| crystal | symmetry | method | result |
|---|---|---|---|
| Na2Au | I4/mcm, No. 140 | r2SCAN | zz component of the Au electric-field-gradient tensor in its principal axis system -30.6 ×10²¹ V/m²; (Vxx − Vyy)/Vzz at the Au site 0.00 |
| YAuO2 | P63/mmc | r2SCAN | zz component of the Au electric-field-gradient tensor in its principal axis system -37.0 ×10²¹ V/m²; (Vxx − Vyy)/Vzz at the Au site 0.00; magnitude of e²qQ/h at the Au site 490 MHz; highest nuclear quadrupole resonance frequency of gold 245 MHz |